{"compound": "O3-CoNaO2", "space_group": "R-3m, rhombohedral", "method": "PET-OMat-S (machine-learned potential)", "volume [Å³ per atom]": 9.6}
{"compound": "ZnGeO3", "space_group": "R3c, rhombohedral", "system": "using the ZnSnO3 cell parameters", "method": "PBEsol", "remark": "doubtful: the gap is so narrow that the bands may be inverted", "hole mass (harmonic mean over directions) [m_e]": 2.212}
{"compound": "α-Al2O3", "system": "under 15 GPa", "method": "PBEsol", "static dielectric constant": 9.1, "measured": "Al2O3 (R-3c) at ambient pressure: static permittivity 9.9 (ceramic, 99% alumina)"}
{"compound": "Nb3TaAs2Sb2", "space_group": "Cm, monoclinic", "method": "MACE-MPA-0 (machine-learned potential)", "bulk modulus [GPa]": 160}
{"compound": "Fe2Co4InSb", "space_group": "R-3m", "system": "+2.25% shear strain between [11-20] and [1-100]", "method": "PBE", "magnetic moment [μB per atom]": 1.42}
{"compound": "Cu3Ni2", "space_group": "C2/m, monoclinic", "system": "-1.5% (001) biaxial strain", "method": "EAM (force field)", "energy relative to the unstrained cell [meV/atom]": 3.758, "mean in-plane stress, positive in tension [GPa]": -3.562}
{"compound": "γ-TiH", "space_group": "P4_2/mmc, tetragonal", "system": "+2.4% (001) biaxial strain", "method": "PBEsol", "remark": "without LO-TO splitting", "highest zone-center phonon [cm⁻¹]": 1425}
{"compound": "TlCsFBr", "space_group": "P4mm, tetragonal", "method": "LDA", "remark": "doubtful", "lowest optical phonon at the zone centre (negative if imaginary) [cm⁻¹]": 21.60}